Simulation summary

Al3Tm2Si2 (C2/m), (010) surface plane, terminated by Al3Tm2Si2 over Al3Tm2Si2 | r2SCAN meta-GGA | surface formation energy 1.38 J/m²